Q: What does rev-vdW-DF2 give for W3MoSe4Te4 (P3m1)?
A: The unit-cell edge length a is 3.416 Å, the cell parameter along the c axis is 27.20 Å, the density is 8.900 g/cm^3 and the mean distance to the closest neighbouring atom is 2.629 Å.

Q: What does DFT (PBEsol) give for Mn5CdSe (P4/mmm)?
A: The unit-cell edge length a is 3.820 Å, the cell parameter along the c axis is 6.820 Å, the density is 7.775 g/cm^3 and the mean distance to the closest neighbouring atom is 2.508 Å.

Task: estimate the DFT (PBEsol) result for Cd6S2Se3Te (P31m) (-1.2% [0001] uniaxial strain).
Answer: unit-cell edge length a 7.461 Å, cell parameter along the c axis 6.919 Å, density 5.491 g/cm^3, mean distance to the closest neighbouring atom 2.586 Å, shortest Se–neighbor distance in the first coordination shell 2.632 Å and maximum distance from Se to its first-shell neighbors 2.637 Å

Q: What does DFT (PBEsol) give for AgRu (Cmmm)?
A: The unit-cell edge length a is 2.754 Å, the unit cell dimension b is 4.563 Å, the cell parameter along the c axis is 4.811 Å, the density is 11.48 g/cm^3, the mean distance to the closest neighbouring atom is 2.665 Å and the shortest Ru–neighbor distance in the first coordination shell is 2.665 Å.

Q: What does DFT (PBEsol) give for Ni3CoSi4 (Pm)?
A: The unit-cell edge length a is 5.158 Å, the unit cell dimension b is 3.222 Å, the cell parameter along the c axis is 5.638 Å, the density is 6.155 g/cm^3, the mean distance to the closest neighbouring atom is 2.257 Å and the β angle of the conventional unit cell is 90.15 degrees.

Q: What does DFT (PBE) give for TaHfZr2Ge4 (Pmmm) (biaxially strained by -1% in the (010) plane)?
A: The unit-cell edge length a is 3.857 Å, the unit cell dimension b is 5.013 Å, the cell parameter along the c axis is 7.605 Å, the density is 9.402 g/cm^3, the mean distance to the closest neighbouring atom is 2.700 Å and the shortest Zr–neighbor distance in the first coordination shell is 2.702 Å.

Q: What does DFT (r2SCAN) give for AgNaSe (Pnma) (under 8 GPa pressure)?
A: The unit-cell edge length a is 6.890 Å, the unit cell dimension b is 4.092 Å, the cell parameter along the c axis is 7.939 Å, the density is 6.227 g/cm^3, the mean distance to the closest neighbouring atom is 2.681 Å and the ⟨d⟩ from the Se site to its 9 NNs is 2.792 Å.

Q: What does PBE+D3(BJ) give for AlBNAs (P-6m2)?
A: The unit-cell edge length a is 3.253 Å, the cell parameter along the c axis is 6.506 Å, the density is 3.528 g/cm^3 and the mean distance to the closest neighbouring atom is 1.878 Å.

Q: What does DFT (r2SCAN) give for PbCu2GeS4 (I-4)?
A: The unit-cell edge length a is 5.534 Å, the cell parameter along the c axis is 11.36 Å, the density is 5.108 g/cm^3, the mean distance to the closest neighbouring atom is 2.352 Å, the shortest Cu–neighbor distance in the first coordination shell is 2.324 Å and the maximum distance from Cu to its first-shell neighbors is 2.372 Å.

Task: estimate the DFT (PBEsol) result for HgNa2GeO4 (Pmm2) (under 1.5 GPa pressure).
Answer: unit-cell edge length a 2.956 Å, unit cell dimension b 4.281 Å, cell parameter along the c axis 7.442 Å, density 6.757 g/cm^3, mean distance to the closest neighbouring atom 2.088 Å and shortest Na–neighbor distance in the first coordination shell 2.156 Å

Task: estimate the PBE+U result for SbNi2GaO6 (R3).
Answer: unit-cell edge length a 5.168 Å and cell parameter along the c axis 13.83 Å

Task: estimate the DFT (PBE) result for Mo2Ta (Fmmm) (biaxially strained by +1.5% in the (001) plane).
Answer: unit-cell edge length a 3.253 Å, unit cell dimension b 4.665 Å, cell parameter along the c axis 13.28 Å, density 12.29 g/cm^3, mean distance to the closest neighbouring atom 2.716 Å and shortest Mo–neighbor distance in the first coordination shell 2.687 Å

Q: What does DFT (PBEsol) give for Ni2Pd2GeSi3 (Pm) (biaxially strained by +1.5% in the (001) plane)?
A: The unit-cell edge length a is 5.489 Å, the unit cell dimension b is 3.458 Å, the cell parameter along the c axis is 5.789 Å, the density is 7.362 g/cm^3, the mean distance to the closest neighbouring atom is 2.353 Å and the shortest Ge–neighbor distance in the first coordination shell is 2.337 Å.

In the lab, unstrained AuSn (NiAs type, P63/mmc) shows a = 4.314, c = 5.512 Å. In the lab, unstrained AuSn (δ, NiAs type, P63/mmc) shows a density of 11.74 g/cm³.
Q: What does DFT (PBE) give for δ-AuSn (P63/mmc) (-1% uniaxial strain along [1-100])?
A: The unit-cell edge length a is 4.390 Å, the cell parameter along the c axis is 5.664 Å, the density is 10.99 g/cm^3, the mean distance to the closest neighbouring atom is 2.872 Å, the shortest Sn–neighbor distance in the first coordination shell is 2.911 Å and the maximum distance from Sn to its first-shell neighbors is 2.915 Å.

Task: estimate the DFT (PBE) result for AlSc3N4 (Pm) (+1% [100] uniaxial strain).
Answer: unit-cell edge length a 4.569 Å, unit cell dimension b 3.569 Å, cell parameter along the c axis 6.305 Å, density 3.519 g/cm^3, mean distance to the closest neighbouring atom 2.037 Å and shortest Sc–neighbor distance in the first coordination shell 2.055 Å

Q: What does PBE+D3(BJ) give for MoSnS2Se2 (P3m1)?
A: The unit-cell edge length a is 3.432 Å, the cell parameter along the c axis is 12.21 Å, the density is 5.822 g/cm^3, the mean distance to the closest neighbouring atom is 2.554 Å, the shortest Sn–neighbor distance in the first coordination shell is 2.567 Å and the maximum distance from Sn to its first-shell neighbors is 2.691 Å.

Q: What does DFT (r2SCAN) give for AlV2O4 (Imma)?
A: The unit-cell edge length a is 5.763 Å, the unit cell dimension b is 5.774 Å, the cell parameter along the c axis is 8.647 Å, the density is 4.452 g/cm^3 and the mean distance to the closest neighbouring atom is 1.940 Å.

Q: What does DFT (PBEsol) give for SnGe3Si2N8 (Pm) (biaxially strained by -1.6% in the (001) plane)?
A: The unit-cell edge length a is 7.817 Å, the unit cell dimension b is 3.028 Å, the cell parameter along the c axis is 8.100 Å, the density is 4.981 g/cm^3, the mean distance to the closest neighbouring atom is 1.797 Å and the shortest Si–neighbor distance in the first coordination shell is 1.738 Å.

Task: estimate the PBE+U result for Pt2EuSe3 (P41212).
Answer: unit-cell edge length a 7.074 Å and cell parameter along the c axis 12.85 Å

Task: estimate the DFT (PBE) result for a 2D sheet of In4Te2SeS.
Answer: unit-cell edge length a 4.203 Å, unit cell dimension b 7.270 Å, mean distance to the closest neighbouring atom 2.735 Å and thickness t measured between outermost atomic centres 5.515 Å

Q: What does DFT (r2SCAN) give for Mo2WHfN4 (C2/m) (biaxially strained by +1% in the (001) plane)?
A: The unit-cell edge length a is 12.60 Å, the unit cell dimension b is 2.952 Å, the cell parameter along the c axis is 4.991 Å, the density is 11.92 g/cm^3, the mean distance to the closest neighbouring atom is 2.195 Å and the shortest W–neighbor distance in the first coordination shell is 2.206 Å.

Measurements on ThO2 (Fm-3m) find a = 5.59 Å (cubic) and a density of 10 g/cm³ (face-centred cubic).
Q: What does DFT (r2SCAN) give for fluorite ThO2?
A: The unit-cell edge length a is 5.602 Å, the density is 9.977 g/cm^3, the mean distance to the closest neighbouring atom is 2.426 Å and the smallest separation between any thorium atom and another atom is 2.426 Å.

Q: What does DFT (PBEsol) give for Sn2Cu5Ag (Pm) (biaxially strained by +2% in the (010) plane)?
A: The unit-cell edge length a is 4.967 Å, the unit cell dimension b is 4.255 Å, the cell parameter along the c axis is 5.644 Å, the density is 9.232 g/cm^3, the mean distance to the closest neighbouring atom is 2.640 Å and the shortest Ag–neighbor distance in the first coordination shell is 2.677 Å.

Q: What does PBE+U give for Cr2SrBa2O6 (I4/mmm)?
A: The unit-cell edge length a is 4.011 Å and the cell parameter along the c axis is 20.82 Å.